Calculated properties

r²SCAN run on BaCu2GeSe4 (space group P3121) finished: density = 5.41 g/cm³, energy above competing phases = 6 meV/atom, cohesive energy = 3.83 eV/atom; vs lab value: BaCu2GeSe4 (trigonal, P31): density = 5.462 g/cm³ (single crystal, from X-ray cell)
r²SCAN+rVV10 run on NbMo2Ga2 (space group P4/mbm) finished: calculated band gap = 0.00 eV
r²SCAN run on As2Te2S (space group R-3m) finished: electronic permittivity by r2SCAN = 36.55
the study of a defect (r²SCAN, along one configuration coordinate) run on ZnH2C4O4 (space group C2/c), Ag incorporated on the Zn sublattice (Ag_Zn) finished: width of the defect's emission band at half its height, at 300 K = 0.56 eV, defect's Huang-Rhys factor = 9.9